crystal	space group	case	functional	remark	hole effective mass mh* harmonically averaged over directions [m_e]
Ag2AlGaO4	R-3m	1 + 1 superlattice	optB86b-vdW	doubtful	0.757